r2SCAN meta-GGA run on ZnGa2Sn (Cmcm) finished: imaginary dielectric function ε2 (interband only) at 0.5 eV = 180, imaginary dielectric function ε2 (interband only) at 0.75 eV = 131, imaginary dielectric function ε2 (interband only) at 1 eV = 117, imaginary dielectric function ε2 (interband only) at 1.25 eV = 88, imaginary dielectric function ε2 (interband only) at 1.5 eV = 70, imaginary dielectric function ε2 (interband only) at 2 eV = 36
HSE06 hybrid DFT run on Cu2OF2 (Fddd) finished: calculated band gap Eg = 4.12 eV
r2SCAN meta-GGA run on CaAl₂Si₂ (No. 194) finished: real part of the dielectric constant at a wavelength of 633 nm = 18, ε″(633 nm) = 7.4
r2SCAN+rVV10 run on Tl₂RuBrCl₅ (No. 42) finished: absolute local spin moment on Ru including SOC = 1.27 μB